First-principles data

[r2SCAN with HSE06 band edges] bytízite (Cu3SbSe3), selenium self-interstitial: (1-/0) thermodynamic transition level above the valence band edge = 0.92 eV, (1-/0) thermodynamic transition level below the conduction band edge = 0.39 eV, (2-/1-) thermodynamic transition level above the valence band edge = 1.15 eV, (2-/1-) thermodynamic transition level below the conduction band edge = 0.17 eV